Simulation summary

Task: estimate the PBEsol result for B1 InN (001) (thickness t = 11.6 Å).
Answer: surface energy 0.9 J/m^2

Task: estimate the PBE result for Sc$_2$VN$_3$ (10$\bar{1}$0) (space group No. 164) (thickness t = 5.3 Å).
Answer: surface energy 2.2 J/m^2

Q: What does PET-OMAD-S (machine-learned potential) give for Ni$_2$Ge (11$\bar{2}$0) (space group No. 194) (thickness t = 4.0 Å)?
A: The surface energy is 1.5 J/m^2.

Task: estimate the PBE result for TiMoN (100) (space group No. 119) (thickness t = 4.2 Å).
Answer: surface energy 1.7 J/m^2

Task: estimate the r²SCAN result for the (010) surface of CoNiGeSi (space group Pmc21) (11.6 Å film).
Answer: surface energy 2.3 J/m^2

Q: What does PBEsol give for the (0001) surface of C40 CrSi2 (space group P6222) (10.5 Å film)?
A: The surface energy is 2.1 J/m^2.

Task: estimate the SevenNet-l3i5+D3(BJ) (machine-learned potential) result for Mg$_5$SSe$_3$Te (100) (space group No. 44) (thickness t = 8.6 Å).
Answer: surface energy 0.6 J/m^2

Task: estimate the PET-OMat-S (machine-learned potential) result for CaGa$_2$ (10$\bar{1}$0) (space group No. 194) (thickness t = 3.9 Å).
Answer: surface energy 0.9 J/m^2

Task: estimate the r²SCAN result for the (010) surface of HfTiSi2 (space group P21/m) (3.7 Å film) (remark: doubtful: it includes the strain energy of another functional's geometry).
Answer: surface energy 2.0 J/m^2

Task: estimate the LDA result for the (10-10) surface of Be2Cr (space group P63/mmc) (3.6 Å film) (remark: doubtful: it includes the strain energy of another functional's geometry).
Answer: surface energy 3.4 J/m^2

Task: estimate the PBE result for SiO$_2$ (010) (space group No. 33) (thickness t = 7.1 Å).
Answer: surface energy 1.9 J/m^2
Experimentally, SiO2 (phase not stated) has a mean surface energy of 0.287 J/m².

Q: What does PBEsol give for TaNbAsP (010) (space group No. 44) (thickness t = 6.8 Å) (remark: doubtful: it includes the strain energy of another functional's geometry)?
A: The surface energy is 2.7 J/m^2.